Formula, Case, Theory, Remark, Nearest nonbonded approach of adsorbate H to surface O [angstrom]
SiMe3(NEt2) adsorbed on amorphous SiO2 with 2.1 OSiMe3 and 2.1 OH per nm², "coverage 0.69 per nm², intact", r2SCAN+rVV10, "one small patch, and a learned potential made the glass; the surface is metastable, as it has a lower form", 2.58